DFT results

formula  symmetry  case  method  remark  energy relative to the R3m order with 29% unlike pairs [meV/atom]
In4Ga3As7  R3m, no. 160  R3m order with 43% unlike pairs  r2SCAN  doubtful: it includes the strain energy of another functional's geometry  0.917
Mg3Zn4O7  R3m  R3m order with 14% unlike pairs  rigid-ion Morse (force field)  -  0.107
Sn3Si4Ge7  R3m, no. 160  R3m order with 14% unlike pairs  MACE-MPA-0 (machine-learned potential)  -  -5.766
Ga3Al4As7  R3m, no. 160  R3m order with 43% unlike pairs  r²SCAN+rVV10  doubtful: it includes the strain energy of another functional's geometry  0.793
In4Ga3Sb7  R3m  R3m order with 43% unlike pairs  PET-OMAD-S (machine-learned potential)  -  0.188
Zn7S4Se3  R3m, no. 160  R3m order with 14% unlike pairs  PET-OMat-S+D3(BJ) (machine-learned potential)  -  -0.308